Computed values

orthorhombic Mn2FeCoP2 (Pmc21)
functional: DFT (r2SCAN)
largest local moment: 3.46 Bohr magnetons
magnetisation μ0M: 0.00 T
modulus of the electron spin polarization P(EF): 0.00 %
FM stabilisation energy against the most favourable competing order: -18 meV per magnetic atom

tetragonal Mn5B3 (I4/mcm)
functional: DFT (r2SCAN)
largest local moment: 2.22 Bohr magnetons
magnetisation μ0M: 1.38 T
modulus of the electron spin polarization P(EF): 35 %
FM stabilisation energy against the most favourable competing order: 59 meV per magnetic atom

trigonal LaNiIO6 (P312)
functional: DFT (r2SCAN)
largest local moment: 1.65 Bohr magnetons
magnetisation μ0M: 0.00 T
FM stabilisation energy against the most favourable competing order: -1 meV per magnetic atom

cubic MnCo7 (Im-3m)
functional: DFT (r2SCAN)
largest local moment: 3.40 Bohr magnetons
magnetisation μ0M: 2.19 T
modulus of the electron spin polarization P(EF): 59 %
FM stabilisation energy against the most favourable competing order: 188 meV per magnetic atom

trigonal Bi2NiO6 (P-31m)
functional: r²SCAN+U
largest local moment: 1.74 Bohr magnetons
magnetisation μ0M: 0.00 T
FM stabilisation energy against the most favourable competing order: -7 meV per magnetic atom

triclinic CaCrP2O7 (P-1)
functional: hybrid DFT (HSE06)
remark: the magnetic order is undecided
largest local moment: 3.12 Bohr magnetons
magnetisation μ0M: 0.00 T

tetragonal Fe4Co5 (I4/mmm)
functional: DFT (r2SCAN)
largest local moment: 3.08 Bohr magnetons
magnetisation μ0M: 2.38 T
modulus of the electron spin polarization P(EF): 19 %
FM stabilisation energy against the most favourable competing order: 71 meV per magnetic atom

monoclinic KFeTi3O8 (Cm)
functional: r²SCAN+U
largest local moment: 3.96 Bohr magnetons
magnetisation μ0M: 0.00 T
FM stabilisation energy against the most favourable competing order: -2 meV per magnetic atom

hexagonal Sc6MnAs2 (P-62m)
functional: DFT (r2SCAN)
largest local moment: 3.28 Bohr magnetons
magnetisation μ0M: 0.09 T
modulus of the electron spin polarization P(EF): 41 %
FM stabilisation energy against the most favourable competing order: 105 meV per magnetic atom

Fe5Ga2Si (I4/mmm)
functional: DFT (r2SCAN)
largest local moment: 2.62 Bohr magnetons
magnetisation μ0M: 0.00 T
modulus of the electron spin polarization P(EF): 0.00 %
FM stabilisation energy against the most favourable competing order: -37 meV per magnetic atom

scheelite-type lithium gadolinium molybdate (I-4)
functional: r²SCAN+U
remark: the magnetic order is undecided
largest local moment: 6.89 Bohr magnetons
magnetisation μ0M: 0.55 T
FM stabilisation energy against the most favourable competing order: 0.0 meV per magnetic atom

Ni3Pd5 (P4/mmm)
functional: DFT (r2SCAN)
largest local moment: 1.07 Bohr magnetons
magnetisation μ0M: 0.48 T
modulus of the electron spin polarization P(EF): 76 %
FM stabilisation energy against the most favourable competing order: 16 meV per magnetic atom

monoclinic CoC6H2O4N2·4H2O (C2/c)
functional: r²SCAN+rVV10
largest local moment: 2.58 Bohr magnetons
magnetisation μ0M: 0.00 T
FM stabilisation energy against the most favourable competing order: -2 meV per magnetic atom

tetragonal Pr2Mn3CoGe4 (P-4m2)
functional: DFT (r2SCAN)
remark: 4f moments left out
largest local moment: 3.74 Bohr magnetons
magnetisation μ0M: 0.28 T
modulus of the electron spin polarization P(EF): 1 %
FM stabilisation energy against the most favourable competing order: -85 meV per magnetic atom

CaLaFeSnO6 (Pc)
functional: r²SCAN+rVV10
largest local moment: 3.91 Bohr magnetons
magnetisation μ0M: 0.00 T
FM stabilisation energy against the most favourable competing order: -31 meV per magnetic atom

orthorhombic CaNi4O6 (Cmcm)
functional: DFT (r2SCAN)
largest local moment: 1.57 Bohr magnetons
magnetisation μ0M: 0.00 T
modulus of the electron spin polarization P(EF): 0.00 %
FM stabilisation energy against the most favourable competing order: -28 meV per magnetic atom